First-principles data

| Compound | Symmetry | System | Method | Remark | m_loc(Nb), q = -1, PAW-sphere projection [μ_B] |
|---|---|---|---|---|---|
| wurtzite AlN | P63mc | Nb on Al's site | r2SCAN meta-GGA | the spin is unsure | 1.64 |